Formula & Symmetry & System & Method & Remark & Theoretical band gap [eV] & measured \\
\hline
SnSi$_3$S$_8$ & P-4, tetragonal & - & r²SCAN & - & 2.92 & - \\
TiMoC & R-3m, rhombohedral & in the unit cell of TiNbC & HSE & - & 0.00 & - \\
silver phosphate & P-3m1, trigonal & +1% uniaxial strain parallel to [11-20] & HSE & - & 1.68 & - \\
Pb$_5$S$_2$SeTe$_2$ & C2/m, monoclinic & - & WC & - & 0.53 & - \\
Ga$_6$PAs$_5$ & C222, orthorhombic & - & r²SCAN & - & 1.17 & - \\
KAlGeO4 & I-4 & - & HSE & - & 5.97 & - \\
Nb$_4$Mo & P-1, triclinic & - & HSE12s & - & 0.00 & - \\
Mg$_3$Zn$_4$Se$_7$ & R3m, rhombohedral & - & GGA-PBEsol & - & 1.46 & - \\
Ti$_3$InGa$_2$ & P4/mmm, tetragonal & - & HSE & - & 0.00 & - \\
Nb3W5 & C2 & - & HSE & - & 0.00 & - \\
CsLi$_2$TeBr & I4mm, tetragonal & in the unit cell of CsLi$_2$TeCl & r²SCAN & - & 3.21 & - \\
Sc$_2$InP & C2/m, monoclinic & - & GGA-PBEsol & - & 0.00 & - \\
LiLa2CuO2S2 & P-4m2 & -0.8% biaxial strain in the (100) plane & HISS & - & 3.78 & - \\
Re$_2$CoSn$_3$ & Cmmm, orthorhombic & - & revTPSS & - & 0.00 & - \\
hafnium diselenide & Fddd, orthorhombic & - & PBE0 & - & 1.73 & HfSe2 (phase not stated): band gap 1.13 eV (indirect, bulk) \\
Ti3Se2 & I4/mmm & - & rSCAN & - & 0.00 & - \\
TaRuCo & P6$_3$/mmc, hexagonal & -1.5% uniaxial strain parallel to [0001] & DFT-LDA & - & 0.00 & - \\
Sc$_2$YAlO$_6$ & R-3, rhombohedral & - & GGA-PBEsol & - & 4.41 & - \\
CoNiCuAl$_3$ & P3m1, trigonal & +1.6% biaxial strain parallel to (11-20), zero out-of-plane strain & DFT-LDA & - & 0.00 & - \\
V$_7$Cu & Im-3m, cubic & - & PBEsol+DMFT & - & 0.00 & - \\
Na2PbSe2O8 & R-3m & - & DD-RSH-CAM & - & 6.91 & - \\
NiCu$_2$ & I4/mmm, tetragonal & -2.4% uniaxial strain parallel to [110] & HSE & - & 0.00 & - \\
K3RbCdAs2 & R3m & - & HSE & - & 1.18 & - \\
GaBNAs & P-6m2, hexagonal & P = 2 GPa & HSE06+D3(BJ) & doubtful: the gap is so narrow that the bands may be crossed or inverted & 0.12 & - \\
KRhF$_6$ & R-3, rhombohedral & P = 10 GPa & DFT-LDA & - & 0.00 & - \\
BaCu$_2$O$_2$ & I4$_1$/amd, tetragonal & +3% shear deformation between [100] and [001] & sX-LDA & - & 2.98 & - \\
HgZn$_2$SeTe$_2$ & Imm2, orthorhombic & +0.5% uniaxial strain parallel to [010] & GGA-PBEsol & - & 0.18 & - \\
Mn$_2$CoAl & F-43m, cubic & +4.5% shear deformation between [110] and [001] & optB86b-vdW & - & 0.00 & - \\
Hg$_4$SSe$_2$Te & P2/m, monoclinic & - & HSE & - & 0.00 & - \\
CaCu2SiS4 & I-42m & - & r²SCAN & - & 2.11 & - \\
Ba$_4$TeO$_3$ & Pm-3m, cubic & - & SCAN & - & 2.01 & - \\
KLiHgTe$_2$ & I-4m2, tetragonal & - & N12-SX & - & 1.36 & - \\